DFT results

We ran DFT-r2SCAN on Ti2Nb3Mo4 in I4/mmm and found that its magnetization M is 0.00 μB per atom.
When SrBiSb in Cmcm, orthorhombic is calculated with r2SCAN+rVV10, the magnetization M is 0.00 μB per atom.
We ran DFT-r2SCAN on Sm₂Fe₄Co₁₃ in R3m, rhombohedral (remark: 4f moments left out) and found that its magnetization M is 1.69 μB per atom.
When BaAg₃In₃ in Pmmn, orthorhombic is calculated with r2SCAN+rVV10, the magnetization M is 0.00 μB per atom.
When Ba3CrO6 in Cmc21 is calculated with DFT-r2SCAN, the magnetization M is 0.00 μB per atom.
When Te₂Se₃Br in P1̄, triclinic is calculated with r2SCAN+rVV10, the magnetization M is 0.00 μB per atom.
When Cu₆Ag in Immm, orthorhombic is calculated with DFT-r2SCAN, the magnetization M is 0.00 μB per atom.
We ran DFT-r2SCAN on CaCoSi₂ in Cmcm, orthorhombic and found that its magnetization M is 0.00 μB per atom.
When Y₂SiTe in R3̄m, rhombohedral is calculated with DFT-r2SCAN, the magnetization M is 0.00 μB per atom.
We ran r2SCAN+U on LiSrWF₈ in I4̄, tetragonal (remark: the magnetic order is undecided) and found that its magnetization M is 0.09 μB per atom.
When TbTe in Fm-3m is calculated with DFT-r2SCAN (remark: 4f moments left out), the magnetization M is 0.00 μB per atom.
When Sc4Ga2O in Fd-3m is calculated with DFT-r2SCAN, the magnetization M is 0.25 μB per atom.
When Sc2CuAl3 in R-3m is calculated with DFT-PBEsol, the magnetization M is 0.00 μB per atom.
We ran r2SCANh on Bi₂Te₄O₁₁ in C2/c, monoclinic and found that its magnetization M is 0.00 μB per atom.
When MgSnO₃ in Pnma, orthorhombic is calculated with DFT-r2SCAN, the magnetization M is 0.00 μB per atom.
When BaW₂O₆ in Pmma, orthorhombic is calculated with DFT-HSE06 (remark: the magnetic order is undecided), the magnetization M is 0.00 μB per atom.
When Be₄Se₃S in P4̄m2, tetragonal is calculated with r2SCAN+rVV10, the magnetization M is 0.00 μB per atom.
When CdMoO₂(PO₄) in P2₁/c, monoclinic is calculated with r2SCAN+rVV10, the magnetization M is 0.00 μB per atom.
We ran DFT-r2SCAN on Zr₄Si₃Sb₅ in P4̄m2, tetragonal and found that its magnetization M is 0.00 μB per atom.
We ran r2SCAN+rVV10 on FeSbS in P21/c and found that its magnetization M is 0.00 μB per atom.
When RbPd2Se3 in P-3m1 is calculated with DFT-r2SCAN, the magnetization M is 0.00 μB per atom.
When (C₆H₁₆O₂N₄)F₂ in P2₁/c, monoclinic is calculated with HSE06+D3, the magnetization M is 0.00 μB per atom.
When KNOF₂ in Pnma, orthorhombic is calculated with r2SCAN+rVV10, the magnetization M is 0.00 μB per atom.
We ran DFT-r2SCAN on TmZnAsO in P4/nmm, tetragonal (remark: 4f moments left out) and found that its magnetization M is 0.00 μB per atom.
When MgZnTe2 in P-4m2 is calculated with r2SCAN+rVV10, the magnetization M is 0.00 μB per atom.
We ran DFT-r2SCAN on Rh₆Zn₅Ga in Cmmm, orthorhombic and found that its magnetization M is 0.00 μB per atom.
We ran DFT-HSE06 on Nd2SnTe in I41/amd (remark: 4f moments left out) and found that its magnetization M is 0.00 μB per atom.
We ran OFR2 on Hf₂NbAl in Cmcm, orthorhombic and found that its magnetization M is 0.00 μB per atom.
When Rb4Ni3F10 in I4/mmm is calculated with r2SCAN+U, the magnetization M is 0.00 μB per atom.
When NbGa3 in I4/mmm is calculated with DFT-r2SCAN, the magnetization M is 0.00 μB per atom.
When Pb₄Zr₃TiO₁₂ in Pm, monoclinic is calculated with DFT-HSE06, the magnetization M is 0.00 μB per atom.
When AgAl₃As₂Te₂ in P4̄m2, tetragonal is calculated with r2SCAN+rVV10, the magnetization M is 0.00 μB per atom.